Calculated properties

Compound	Symmetry	System	Functional	Remark	Result
a-Al$_2$O$_3$ with an OH site density of 7.2 sites/nm²	-	reaction OH* + aniline → NHPh* + H2O, 1.11 nm² surface unit cell	r²SCAN+rVV10	this method missed its lab check on barriers; one patch of a glass that a learned potential made; the slab has a lower form	barrier height measured from the adsorbed state 1.57 eV; transition-state energy referenced to the reactants at infinite separation 0.12 eV
fcc Rh(111)/Rh(111) interface with 3.6 × 10¹⁴ Si atoms/cm² between the two sides	-	lower layer first, close-packed directions parallel, aligned electrodes	r²SCAN + Landauer transport	this method missed its lab check on sharp joins of pure metals; an idealized interface; it has moments that may be an artifact; a lower structure may exist	resistance-area product 0.239 fΩ m²; mean electron reflectivity 34.2 %; G/A (Landauer) 1.430 ×10¹⁵ S/m²
OH-functionalized amorphous SiO$_2$ at 4.1 OH/nm²	-	etch step (*O)3Si(OH) + HCOOH(g) → (*O)2Si(OCHO)(OH) + *OH (HCOOH breaking the Si-O back bond), Si center with Si-O distances of 1.59, 1.62, 1.64 and 1.65 Å before reaction, 1.62 Å bond cleaved, 1.45 nm² simulation cell	HSE06-D3(BJ)//r²SCAN+rVV10	one patch of a glass that a learned potential made; one site of one small amorphous model; the saddle may be that of another motion; the surface is metastable, as it has a lower form	theoretical HOMO–LUMO gap of the thin slab at the transition state, including surface states 7.15 eV
Ti$_5$Si$_3$ (pentatitanium trisilicide)	P6$_3$/mcm	titanium-site vacancy, site of multiplicity 4 and symmetry 3.2	PBEsol + dilute-defect thermodynamics with r²SCAN vibrations	the same calculation in r2SCAN missed its lab check on diffusion in compounds	base-10 logarithm of the equilibrium number of defects per lattice site at 400 °C in the stoichiometric compound -20.4; lg c$_d$ at thermal equilibrium, 400 °C, +0.2 at.% Si off stoichiometry, c$_d$ per lattice site -15.6; lg c$_d$ at thermal equilibrium, 400 °C, +0.2 at.% Ti off stoichiometry, c$_d$ per lattice site -23.4